MoNbSe8W2 [No. 156] was studied in optB86b-vdW, where its calculated band gap E_g equals 0.0 eV. Cs2RbRuF6 [I4/m] was studied in HSE06 (remark: doubtful), where its calculated band gap E_g equals 2.5 eV. Ag2BaGeSSe3 [No. 8] was studied in HSE06, where its calculated band gap E_g equals 1.2 eV. BeTe [No. 216] (+2.25% shear strain between [110] and [001]) was studied in r2SCANh, where its calculated band gap E_g equals 2.7 eV. As measured, unstrained BeTe (zinc blende, F-43m) has a band gap of 2.8 eV (300 K, indirect, optical reflection).